Computed values

formula  space group  case  method  result  measured
anatase titanium dioxide  I41/amd  -  r2SCAN  theoretical smallest direct gap 2.835 eV  smallest direct gap = 3.5 eV (anatase)
VNbS4  -  sheet, +2% biaxial strain in its plane  optB86b-vdW  density of states within about 0.2 eV of the Fermi level 0.661 states/eV per atom; spin polarisation near the Fermi level -30.99 %; largest spin moment on one atom 0.773 μB  -
monoclinic gallium oxide  -  (001) plane strained biaxially by +3%  PBE  longest distance from Ga to its first shell of neighbours 2.148 Å; strain normal to the (001) plane -1.546 %  -
CrAlB3  Cm  (001) plane strained biaxially by -1%  PBE  volume 9.0 Å³/atom  -